Computed values

formula & space group & method & result \\
\hline
PdPb & Pm$\bar{3}$m & PBEsol & density 13.06 g/cm³; states at Fermi level 0.45 per eV per atom \\
CsPbBiS$_{3}$ & P3m1 & r²SCAN+rVV10 & density 6.16 g/cm³; energy above competing phases 4 meV/atom; cohesive energy 3.45 eV/atom \\